{"formula": "InSn", "sg": "I-4m2, tetragonal", "xc": "LDA", "density of states within about 0.4 eV of the Fermi level [states/eV per atom]": 0.533, "highest zone-centre vibration of the computed cell [cm⁻¹]": 138.4}
{"formula": "InLiNa3O6V", "sg": "P1, triclinic", "xc": "PET-OMAD-S+D3(BJ) (machine-learned potential)", "elastic Debye temperature [K]": 273.2}
{"formula": "Hg2Zn3S2Se3", "sg": "Cm", "case": "Al substituting for Hg (next to 3 S and 1 Se), 1 in 6", "xc": "WC", "remark": "doubtful", "net spin moment of the cell [μB]": 0.008, "largest spin moment on one atom [μB]": 0.001}
{"formula": "Al2As4Ga3P", "sg": "Cm, monoclinic", "xc": "PBE", "mean electron effective mass [electron masses]": 0.07}